When P on C's site next to Sc on Si's site in 4H-SiC [P63mc] (4H polytype, charge +1, spin 1/2, on the quasi-cubic site of C and the quasi-cubic site of Si, about Cs symmetry, nucleus: C with 4 Si at 1.87 to 1.90 Å, 2.77 Å from the atom with the most spin, mean of 2 alike) is calculated with DFT-HSE06, the ¹³C hyperfine tensor eigenvalue with the smallest absolute value is 10.3 MHz, the ¹³C hyperfine principal value A_2 (intermediate in magnitude) is 10.5 MHz, the ¹³C hyperfine principal value A_zz (largest in magnitude) is 33.1 MHz and the core contribution to A_iso(¹³C) is -8.03 MHz.